| compound | system | theory | remark | core-level O 1s binding energy (from the vacuum level of the adsorbate-free surface, calibrated to one measured line) [eV] | core-level O 1s binding-energy shift (relative to the substrate's own line) [eV] |
|---|---|---|---|---|---|
| α-cristobalite SiO2(101) with 4.9 single silanols per nm² | surface O atom (bonded to Si, and to Hf of the adsorbate; 0.1 Å above the adsorbate-free surface's top heavy atom) beside the adsorbed product of the step O-H* + HfCp2Me2 → O-Hf(C5H5)2Me* + CH4, coverage 0.61 per nm² | HSE06 ΔSCF on r2SCAN+rVV10 geometries | its lab check passed, but had no case like this; the product may have lower forms | 536.47 | -1.48 |